DFT results

r²SCAN + SOC gives monoclinic MgN3H13B2 [P21/c] a valence spin splitting of 0.00 meV, a valence spin splitting coefficient α of 0.00 eV Å, a conduction spin splitting of 0.00 meV and a conduction spin splitting coefficient α of 0.00 eV Å.
r²SCAN + SOC predicts that monoclinic GaNa3F6 [P21/c] has a valence spin splitting of 0.00 meV, a valence spin splitting coefficient α of 0.00 eV Å, a conduction spin splitting of 0.00 meV and a conduction spin splitting coefficient α of 0.00 eV Å.
r²SCAN + SOC predicts that orthorhombic KRbTe [Pnma] has a valence spin splitting of 0.00 meV, a valence spin splitting coefficient α of 0.00 eV Å, a conduction spin splitting of 0.00 meV and a conduction spin splitting coefficient α of 0.00 eV Å.
r²SCAN + SOC predicts that C13H7CdNO5 [P-1] has a valence spin splitting of 0.00 meV, a valence spin splitting coefficient α of 0.00 eV Å, a conduction spin splitting of 0.00 meV and a conduction spin splitting coefficient α of 0.00 eV Å.
r²SCAN + SOC gives monoclinic LiTlSe2O8 [C2/m] a valence spin splitting of 0.00 meV, a valence spin splitting coefficient α of 0.00 eV Å, a conduction spin splitting of 0.00 meV and a conduction spin splitting coefficient α of 0.00 eV Å.
r²SCAN + SOC predicts that triclinic C5H6AgN3O3 [P1] has a valence spin splitting of 10 meV, a valence spin splitting coefficient α of 0.07 eV Å and a conduction spin splitting of 0.00 meV.
r²SCAN + SOC predicts that monoclinic LuKGeS3 [P21/m] has a valence spin splitting of 0.00 meV, a valence spin splitting coefficient α of 0.00 eV Å, a conduction spin splitting of 0.00 meV and a conduction spin splitting coefficient α of 0.00 eV Å.
r²SCAN + SOC gives CoSbSe [P213] a valence spin splitting of 64 meV and a conduction spin splitting of 5 meV.